[EAM (force field)] Co7Ni2Cu in P3m1, No. 156, uniaxial ε_[0001] = -3.6%, ε_⊥ = 0: strain energy E_s = 15.46 meV/atom, uniaxial stress σ (positive in tension) = -12.71 GPa
[SevenNet-l3i5 (machine-learned potential)] Pd2Sn3 in P63/mmc, No. 194, (10-10) in-plane biaxial strain of -4.5%: strain energy E_s = 19.04 meV/atom, mean in-plane stress (negative in compression) = -2.897 GPa
[MACE-MPA-0 (machine-learned potential)] GaNbO4 in C2/m, No. 12, +4.5% (001) biaxial strain, out-of-plane dimension fixed: strain energy E_s = 52.43 meV/atom, mean in-plane stress (negative in compression) = 12.45 GPa
[PET-OMat-S+D3(BJ) (machine-learned potential)] Rb2LiAsF6 in Fm-3m, No. 225, uniaxially strained by -3.6% along [001]: strain energy E_s = 2.002 meV/atom, uniaxial stress σ (positive in tension) = -1.277 GPa